First-principles data

* Na$_{3}$Ag$_{2}$H$_{5}$ [No. 12], in the K$_{2}$Na$_{3}$H$_{5}$ lattice: r²SCAN (remark: without LO-TO splitting) ω$_{max}$(Γ) 1274 cm^-1